| crystal | case | theory | workfunction [eV] |
|---|---|---|---|
| AlZn₂Mg₂ | (100) thin film, about 13 Å thick (on the ordered crystal's own axes), with Pb for the outermost Mg | mBEEF | 4.15 |